DFT results

Compound  Symmetry  System  Theory  Remark  ΔE_f [eV]
Ti8Sn  I4/mmm, No. 139  neutral C at an interstitial site, supercell size: 27 atoms, chemical potential limit: Sn-rich  PET-OMAD-S (machine-learned potential)  -  -1.53
ordered In0.8Al0.2P0.2Sb0.8  Cm, No. 8  neutral Al-on-In antisite (site 4 of 4), supercell size: 30 atoms, reference: pure elements  MACE-MPA-0 (machine-learned potential)  -  -0.15
Sc4SnC2Sb  P-6m2, No. 187  neutral Sb vacancy defect, supercell size: 32 atoms, reference: pure elements  rSCAN  doubtful: it includes the strain energy of another functional's geometry  1.57
Zr6FeAl2  P-62m  neutral Fe-on-Zr antisite (13-fold site), 27-atom cell, from the pure elements  DFT-PBEsol  -  1.47
Co6ZrSi4  P-6m2, No. 187  neutral Si vacancy defect (9-fold site), supercell size: 33 atoms, reference: pure elements  DFT (LDA)  doubtful: it includes the strain energy of another functional's geometry  4.89
SrYPt2P2  P-3m1  neutral Pt-on-Y antisite, 24-atom cell, from the pure elements  r2SCAN+SOC  doubtful: it includes the strain energy of another functional's geometry  4.99
HfZr12Al3  P4/mmm, No. 123  neutral Zr vacancy defect (site 1 of 5), supercell size: 32 atoms, reference: pure elements  DFT-PBEsol  -  2.42
HfPtGe  Pnma  neutral Ge vacancy, 24-atom cell, from the pure elements  PET-MAD-S 1.6 (machine-learned potential)  -  1.54
Mg2WPd9  P4/mmm, No. 123  neutral Pd-on-W antisite, supercell size: 48 atoms, reference: pure elements  DFT (r2SCAN)  -  0.04
In4Ga2Te3Se3  P3m1, No. 156  neutral Ga-on-Se antisite (site 2 of 3), supercell size: 36 atoms, reference: pure elements  r2SCAN+D3(BJ)  -  3.19
HfSnS3Te  Cm, No. 8  neutral Hf vacancy defect (5-fold site), supercell size: 24 atoms, reference: pure elements  r2SCAN+D3(BJ)  -  6.67
ordered LaNi2In0.5Ga1.5  P-4m2, No. 115  neutral Ga-on-La antisite, supercell size: 30 atoms, reference: pure elements  optPBE-vdW  doubtful: it includes the strain energy of another functional's geometry  2.83
LaNi6Si4  P-6m2  neutral H interstitial, 33-atom cell, from the pure elements  hybrid DFT (HSE06)  doubtful: it includes the strain energy of another functional's geometry  0.49
americium(III) chloride (AmCl3)  P63/m, No. 176  neutral Li at an interstitial site, supercell size: 24 atoms, reference: pure elements  hybrid DFT (HSE06)  doubtful: it includes the strain energy of another functional's geometry  -2.62
AgMnSnSe4  Imma  neutral Sn interstitial, 28-atom cell, from the pure elements  hybrid DFT (HSE06)  doubtful: it includes the strain energy of another functional's geometry  -0.74
MgCdZnS3  Cm, No. 8  neutral S vacancy defect (next to 2 Cd, 1 Mg and 1 Zn), supercell size: 36 atoms, reference: pure elements  PET-OMat-S (machine-learned potential)  -  2.83
GeSi5  C2, No. 5  neutral Si vacancy defect (site 5 of 6), supercell size: 48 atoms, chemical potential limit: Ge-rich  vdW-DF-cx  doubtful: it includes the strain energy of another functional's geometry  2.93
Sr5Au2Ga  Fmmm  neutral Sr vacancy (9-fold site), 32-atom cell, from the pure elements  hybrid DFT (HSE06)  doubtful: it includes the strain energy of another functional's geometry  1.34
Zr4GaSnC2  P-6m2  neutral Sn-on-Ga antisite, 32-atom cell, from the pure elements  hybrid DFT (HSE06)  doubtful: it includes the strain energy of another functional's geometry  -0.33
TaMo4N5  Amm2, No. 38  neutral N self-interstitial, supercell size: 50 atoms, reference: pure elements  PET-OMat-S (machine-learned potential)  -  4.04
rock-salt lead telluride  -  neutral Pb vacancy defect, supercell size: 32 atoms, chemical potential limit: Te-rich  DFT-PBEsol  doubtful  1.38
Ca2MgZn4Al3  P-4m2, No. 115  neutral Zn vacancy defect (site 1 of 3), supercell size: 30 atoms, reference: pure elements  PET-OMAD-S (machine-learned potential)  -  0.99
Ti10CuSb5  C2, No. 5  neutral Sb vacancy defect (next to 10 Ti), supercell size: 32 atoms, reference: pure elements  DFT (r2SCAN)  -  4.11
SrScSb  P4/nmm, No. 129  neutral Sc-on-Sb antisite, supercell size: 24 atoms, reference: pure elements  MS-B86bl  doubtful: it includes the strain energy of another functional's geometry  4.24
MgY3Sc3Se8  R-3m, No. 166  neutral Sc vacancy defect, supercell size: 30 atoms, reference: pure elements  PET-MAD-S 1.6 (machine-learned potential)  -  0.96
MgPd2Cu  P4/mmm  neutral Pd-on-Mg antisite, 32-atom cell, from the pure elements  PET-OMAD-S (machine-learned potential)  doubtful: it relaxed to a cell whose proportions differ from the given one's by over 8%  1.62
ordered GaTe0.25S0.75  P3m1, No. 156  neutral Ga vacancy defect (site 1 of 4), supercell size: 32 atoms, reference: pure elements  BEEF-vdW  doubtful: it includes the strain energy of another functional's geometry  2.49
Sc2Rh5ZnB2  P4/mbm, No. 127  neutral Rh-on-Zn antisite, supercell size: 40 atoms, reference: pure elements  SevenNet-l3i5 (machine-learned potential)  -  1.39
CoGeTe  Pbca, No. 61  neutral Ge vacancy defect, supercell size: 24 atoms, reference: pure elements  SevenNet-l3i5 (machine-learned potential)  -  1.70
Y2ZnMnO6  C2/m, No. 12  neutral Zn vacancy defect, supercell size: 40 atoms, reference: pure elements  DFT-PBEsol  -  4.16
Ti4GeSb7  Pm, No. 6  neutral Ti vacancy defect (site 3 of 4), supercell size: 24 atoms, reference: pure elements  hybrid DFT (HSE06)  doubtful: it includes the strain energy of another functional's geometry  2.23
Ga4Al4N5As3  Cm, No. 8  neutral Ga-on-As antisite (next to 4 Ga), supercell size: 32 atoms, reference: pure elements  DFT-PBEsol  -  0.86